Simulation summary

Calculations on C9H13NO2S (space group P21) with r2SCAN+rVV10 yield an electron effective mass of 6.20 electron masses.
With r2SCAN+rVV10, we obtain for trigonal Cs2Ga6Ge3S14 (space group P-3m1) a formation energy of -0.87 eV per atom.
With r2SCAN+rVV10, we obtain for hexagonal Rb5AgAs2 (space group P63/mmc) a field gradient Vzz (Ag) of -22.5 ×10²¹ V/m², a field gradient's asymmetry (Ag) of 0.00, a field gradient Vzz (As) of 5.83 ×10²¹ V/m², a field gradient's asymmetry (As) of 0.00, a quadrupole coupling size (As) of 43.8 MHz and a highest NQR line (As) of 21.9 MHz.
Calculations on monoclinic C6H18N2O10Te2V2 (space group P21/c) with r2SCAN+U+rVV10 yield a nearest neighbours (N–H) of 1.03 Å, a nearest neighbours (H–C) of 1.09 Å, a nearest neighbours (V–O) of 1.63 Å, a nearest neighbours (H–O) of 1.79 Å and a nearest neighbours (O–Te) of 1.90 Å.
Calculations on orthorhombic Ta6W5Al (space group Immm) with r2SCAN yield a colour CIELAB (L*) of 80, a colour CIELAB (a*) of 1, a colour CIELAB (b*) of 5 and a colour CIELAB (C*) of 5.
Calculations on orthorhombic NbFeGe (space group Pnma) with r2SCAN yield a field gradient Vzz (Ge) of 1.55 ×10²¹ V/m², a field gradient's asymmetry (Ge) of 0.40, a quadrupole coupling size (Ge) of 7.34 MHz and a highest NQR line (Ge) of 1.21 MHz.
Calculations on orthorhombic Co2B (space group Pnma) with r2SCAN yield a field gradient Vzz (B) of 0.36 ×10²¹ V/m², a field gradient's asymmetry (B) of 0.89, a quadrupole coupling size (B) of 0.350 MHz and a highest NQR line (B) of 0.197 MHz.
With HSE06, we obtain for monoclinic Rb2KCeBr6 (space group P21/c) a calculated least direct gap of 4.85 eV.